DFT results

Pd4Cu3Ga [I4/mmm, #139] by r2SCAN meta-GGA => volume 13.4 Å³/atom
TmNiC2 [Amm2, #38] by r2SCAN meta-GGA => volume 11.6 Å³/atom
Pd5SbP [P4/mmm] by r2SCAN meta-GGA => volume 15.8 Å³/atom
Zr3AuC2 [P63/mmc, #194] by r2SCAN meta-GGA => volume 15.7 Å³/atom
AgMnTe2 [P1] by r²SCAN+rVV10 => volume 26.7 Å³/atom
ThCoGeN [P4/nmm, #129] by r2SCAN meta-GGA => volume 17.4 Å³/atom
Ti4Nb2C3Sb3 [C2/c, #15] by r2SCAN meta-GGA => volume 15.3 Å³/atom
Rh7Pt4Ga [P-1, #2] by r2SCAN meta-GGA => volume 14.2 Å³/atom
Pb3MgCl8 [R-3m, #166] by r²SCAN+rVV10 => volume 28.7 Å³/atom
Ba2AgGa3Al4 [P-4m2, #115] by r2SCAN meta-GGA => volume 22.8 Å³/atom
YAg(SO4)2 [P21/m, #11] by r2SCAN meta-GGA => volume 13.3 Å³/atom
CuAu3F9 [C2221, #20] by r2SCAN meta-GGA => volume 14.6 Å³/atom
ordered W0.375Mo0.625 [Amm2, #38] by r2SCAN meta-GGA => volume 15.7 Å³/atom
In10RhS10 [Pbam, #55] by r²SCAN+rVV10 => volume 24.3 Å³/atom
Rb2PuBr6 [P21/c] by r²SCAN+U => volume 37.6 Å³/atom
MnIn2SnI6 [R3, #146] by r²SCAN+U+rVV10 => volume 39.9 Å³/atom